- formation of RhH(SiH3)Cl(CO)2 from RhCl(CO)2 and SiH4 by gas-phase oxidative addition: ωB97X-D3(BJ) change in entropy from reactants to products at 298 K and 1 bar -140.4 J/(mol K), zero-point energy correction to the reaction enthalpy 6.4 kJ mol⁻¹
- Zr(NMe2)4 adsorbed on α-quartz SiO2(0001) with 9.7 geminal silanols per nm², 0.70 intact molecules per nm²: r2SCAN+rVV10 (remark: at best metastable, as a reacted form is lower in r2SCAN+rVV10) shortest nonbonded distance from Zr of the adsorbed species to O of the substrate surface 3.41 Å
- IrIn3 (No. 62), at the r2SCAN equilibrium geometry, lattice constants ordered c < a < b: HSE06 hybrid DFT resistivity–mean free path product for transport along a, constant-λ approximation 22.6 ×10⁻¹⁶ Ω m², (ρ₀λ)_b, constant mean free path 21.2 ×10⁻¹⁶ Ω m², ρ₀λ product along c (constant mean free path approximation) 23.0 ×10⁻¹⁶ Ω m², constant-mean-free-path ρλ (harmonic mean over the three principal axes) 22.2 ×10⁻¹⁶ Ω m²
- bare (0001) face of ruthenium, reaction [CHO2]* + Hf(NMe2)4 → NMe2* + [CHO2]Hf(NMe2)3* (Hf(NMe2)4 = tetrakis(dimethylamido)hafnium) at a full inhibitor layer of HCOOH (bound by HCOOH → CHO2* + ½ H2; 7.6 per nm²), less one molecule per cell,, A = 1.57 nm², P = 10 Pa: transition-state theory on optB88-vdW//r2SCAN+rVV10 (remark: not checked against measurements; from a constrained structure, not a true saddle; the product can fall back, so it assumes a further step that takes 1 s; with estimated vibrations) log10 of the net rate per site in s⁻¹ at 150 °C, ignoring competing reactions -12.0, log10 of the net rate per site in s⁻¹ at 250 °C, ignoring competing reactions -11.1, log10 of the net rate per site in s⁻¹ at 350 °C, ignoring competing reactions -11.5
- GaN, Sr atom occupying a Ga lattice site, lowest-energy configuration for each charge state: DD-r2SCAN (remark: not checked against measurements) Ω_rel for q = +1 with E_F at the valence-band maximum 16.3 Å3, trace of the relaxation volume tensor for q = +1, E_F at the CBM 22.3 Å3, sensitivity of the defect formation energy to biaxial tensile strain in the (001) plane, charge state +1, electron chemical potential at the VBM -369 meV/%, minimum ∂E_form/∂ε over orientations, uniaxial tension along [100] with lateral relaxation, charge state +1, Fermi level at E_v -125 meV/%, max. dE_f/dε over orientations (uniaxial stress ∥ [100], tensile ε > 0, q = +1, E_F = E_VBM) -124 meV/%
- Mo (No. 229), Ru impurity: RPBE on r2SCAN geometries (remark: the same calculation in r2SCAN missed its lab check on differences between solutes) activation energy for vacancy-mediated diffusion at equilibrium, referenced to the most stable site 3.51 eV
- V_O defect in amorphous In-Ga-Zn oxide, In/Ga/Zn = 1/1/4, mean for O sites in Ga2Zn2 coordination: r2SCAN meta-GGA (remark: a learned potential made the glass; not checked against measurements) energy relative to the mean O site, charge state +2 0.31 eV
- substrate-free ZrO2 film 5 cation layers thick, cut parallel to the (110) plane of the cubic Fm-3m crystal, adsorbates: none, symmetry: constrained: r2SCAN+rVV10 (remark: not checked against measurements; keeps its phase only while its symmetry is held; the k-mesh can miss a band edge) depth of the bulk conduction band minimum below the mean vacuum level of the two faces 1.75 eV
- In-Ga-Zn oxide (amorphous, 2:1:1 metal atomic ratio), O atom (bonded to 2 In and 2 Zn; 3.06 Å from the defect) at interstitial H (charge -1; as H on metal; nearest metals Ga at 1.6 Å, Zn at 2.4 Å, In at 2.7 Å, In at 3.3 Å and In at 3.3 Å): r2SCAN meta-GGA (remark: such values missed their lab check; a learned potential made the glass; usually not the lowest form at this charge) ¹⁷O quadrupolar coupling constant C_Q 2.46 MHz, electric field gradient asymmetry parameter 0.30
- gas-phase dissociative electron attachment e⁻ + TiCp(NMe2) → TiCp + NMe2⁻: B2GP-PLYP-D3(BJ)//ωB97X-D3(BJ) (remark: not checked against measurements; a ground state's spin is unsure) thermodynamic threshold (T = 0 K) 3.24 eV
- unsupported (011) nanosheet comprising 6 cationic layers of orthorhombic Pca21-HfO2, without surface passivation, polar axis along [001]: r2SCAN+rVV10 (remark: not checked against measurements; it may have no barrier to the lower form; only metastable) mean cation–O bond length for 2-coordinate O on the positively polarized surface 2.00 Å, mean Bader partial charge on oxygen atoms bridging 2 cations at the face toward which the polarization points -1.26 e, mean cation–O bond length for 3-coordinate O on the positively polarized surface 2.14 Å, mean Bader partial charge on oxygen atoms bridging 3 cations at the face toward which the polarization points -1.34 e
- gaseous HfCpBr2, name: dibromo(cyclopentadienyl)hafnium: ωB97M-V//ωB97X-D3(BJ) Hf 5d weight in the hole orbital created by vertical ionization 68 %, Hf 6s weight in the hole orbital created by vertical ionization 20 %, C 2p weight in the hole orbital created by vertical ionization 5 %, fraction of the vertically ionized orbital outside the occupied free-atom shells 6 %, √⟨r²⟩ of the orbital emptied upon vertical ionization 1.6 Å
- gas-phase dissociation VO(OiPr)2⁻ → VO(OiPr) + OiPr⁻: ωB97M-V//ωB97X-D3(BJ) (remark: not checked against measurements) E_diss at 0 K 3.86 eV
- In-Ga-Zn oxide (amorphous, 3:1:2 metal atomic ratio), In atom (bonded to 5 O; 2.68 Å from the defect) at an O vacancy holding one H (charge -1; as H on metal; the missing O was bonded to 3 In; nearest metals In at 1.5 Å, In at 2.2 Å, Ga at 2.5 Å, In at 2.7 Å and In at 3.5 Å): HSE06 on r2SCAN geometries (remark: such values missed their lab check, which had only other elements; a learned potential made the glass; it may ionize in a larger cell; metals trap two of the electrons, and in HSE06 such forms are almost never as stable as charge +1; includes a lasting rearrangement of the glass) quadrupole coupling constant C_Q of ¹¹⁵In -233 MHz
- gas-phase ligand exchange between SnCl4 and AlI3 to form SnCl3I and AlClI2: CCSD(T)//ωB97X-D3(BJ) (remark: not checked against measurements) ΔH_rxn at 298 K -32.7 kJ mol⁻¹
- amorphous InGaZnO4, O atom (bonded to 3 In and 1 Zn; 3.39 Å from the defect) at interstitial H (charge -1; as H on metal; nearest metals Zn at 1.7 Å, In at 1.8 Å, Ga at 2.9 Å, Zn at 3.0 Å and In at 3.2 Å): r2SCAN meta-GGA (remark: such values missed their lab check; a learned potential made the glass; usually not the lowest form at this charge; includes a lasting rearrangement of the glass; the sign means little, as η is near 1) ¹⁷O quadrupolar coupling constant C_Q -1.75 MHz, electric field gradient asymmetry parameter 0.95
- substitutional S on one Al site 1.1 Å below the Al-terminated Al3Ta(110) surface, off-site relaxation of S: BEEF-vdW on rescaled rev-vdW-DF2 geometries (remark: the same calculation in rev-vdW-DF2 missed its lab check on pure metals) substitution energy of S for Al (S referenced to gas-phase H2S minus H2, Al to solid Al) 0.75 eV, segregation energy relative to the equivalent site 4.0 Å below the surface (negative if this site is favored) -0.87 eV
- Si, interstitial H, charge +1, D3d symmetry, atom: the defect's H, with 2 Si as neighbours: r2SCAN meta-GGA Si-H-Si angle 180 degrees
- a parallel bilayer of WSi2N4 on MoSi2N4 sliding from AbBcBbA BcCaCcB to AbBcBbA CaAbAaC stacking, sites lettered from the bottom, anions in capitals, strained to a common lattice: rev-vdW-DF2 (remark: not checked against measurements) lattice parameter a 2.906 Å, change in the potential step ΔV = V(vacuum above) − V(vacuum below) -275.2 mV, switchable 2D polarisation (half the magnitude of the change in vertical dipole per unit area) 1.219 pC/m
- OH-terminated a-MoO3 (4.1 OH/nm²) as a model for molybdenum native oxide, reaction Mo(cht)(CO)3 → Mo(cht)(CO)2* + CO (Mo(cht)(CO)3 = tricarbonyl(cycloheptatriene)molybdenum), in-plane cell area 1.46 nm²: r2SCAN+rVV10 (remark: this method missed its lab check on barriers; from a constrained structure, not a true saddle; one patch of a glass that a learned potential made) transition-state energy referenced to the reactants at infinite separation -0.72 eV
- amorphous HfO2 between TiN(001) electrodes, model's 3 O atoms bonded to two Hf in the amorphous HfO2 in a stack: PBEsol on r2SCAN geometries (remark: atoms' shifts narrowly missed their lab check; one small model of the interface; the stack has a lower, rebuilt form; the shift's zero is unsure by a few tenths of an eV) mean oxygen 1s core-level binding-energy shift (initial state) from the average over the amorphous HfO2 region 3 to 5.5 Å from the metal -0.49 eV, minimum initial-state O 1s core-level shift relative to the mean line in amorphous HfO2 3 to 5.5 Å from the metal -0.78 eV, maximum initial-state O 1s core-level shift relative to the mean line in amorphous HfO2 3 to 5.5 Å from the metal 0.03 eV
- gas-phase dissociative ionization e⁻ + ZnCpEt → ZnCp⁺ + C2H5 + 2 e⁻: r2SCAN-D4//ωB97X-D3(BJ) (remark: not checked against measurements) thermodynamic threshold (T = 0 K) 10.33 eV
- adlayer of atomic Si on Si-terminated hexagonal MoSi2(10-11), slab cell with a surface area of 1.07 nm²: optB88-vdW//rev-vdW-DF2 (remark: not checked against measurements) adlayer formation energy per adsorbate at 15.0/nm², with gaseous SiH4 and H2 as reference states 0.07 eV
- transition state of the gas-phase protolysis CoCp(CO)2 + CH3OH → Co(CH3O)(CO)2 + CpH, on the triplet surface: ωB97X-D3(BJ) absolute frequency of the imaginary mode 509 cm⁻¹, Hirshfeld charge of the first reactant fragment 0.20 e, fragment spin population of reactant 1 1.94